DFT results

formula  space group  system  functional  remark  result
Y2S3 (yttrium sulfide)  Fddd  (010) face  the study of adsorption in HSE06 (starting from r2SCAN's structures)  -  E_ads(S) from HSE06 0.07 eV
magnesium indium tin nitride (MgIn2SnN4)  Pc  (010) face  the study of adsorption in HSE06 (starting from r2SCAN+rVV10's structures)  -  E_ads(S) from HSE06 -0.27 eV
Cu-Sn compound Cu3Sn  Pm-3m  (111) face  the study of adsorption in HSE06 (starting from r2SCAN's structures)  -  E_ads(S) from HSE06 -0.47 eV
Cu3As (tricopper arsenide)  P63cm  (10-10) face  the study of adsorption in HSE06 (starting from r2SCAN's structures)  -  E_ads(S) from HSE06 -0.61 eV
indium gallium nitride (In3GaN4)  Pmn21  (010) face  the study of adsorption in HSE06 (starting from r2SCAN's structures)  -  E_ads(S) from HSE06 -0.52 eV
Pt-In compound PtIn  P6/mmm  (0001) face, slab: large  the study of adsorption in HSE06 (starting from r2SCAN's structures)  on one of two sides that nearly tie  E_ads(S) from HSE06 -0.78 eV; ΔΔE_ads(H − S) from HSE06 hybrid DFT 0.14 eV
thallium indium phosphide (TlIn7P8)  P-42m  (110) face  the study of adsorption in HSE06 (starting from r2SCAN+rVV10's structures)  -  E_ads(S) from HSE06 -0.04 eV
IrPd11Au4Sn12Sb4 (100)  Cm  -  the study of adsorption in HSE06 (starting from r2SCAN's structures)  on one of two sides that nearly tie  E_ads(S) from HSE06 -0.29 eV; ΔΔE_ads(H − S) from HSE06 hybrid DFT -0.14 eV
Ag2HgSnTe2Se2 (100)  C2  -  the study of adsorption in HSE06 (starting from r2SCAN+rVV10's structures)  -  E_ads(S) from HSE06 1.13 eV